| Formula | Space group | Theory | Result | lab value |
|---|---|---|---|---|
| hafnium dioxide | Pa-3, No. 205 | r2SCAN meta-GGA | mass density 10.18 g/cc | HfO2 (tetragonal, P42/nmc): density 10010 kg/m³ |
| AuBi3O6 | P2/m | HSE06 hybrid DFT | mass density 9.845 g/cc; mean nearest-neighbor separation 2.127 Å; lattice parameter along the a axis 3.997 Å; b-axis lattice constant 5.635 Å; lattice parameter c 6.981 Å; β angle of the conventional unit cell 99.27 ° | - |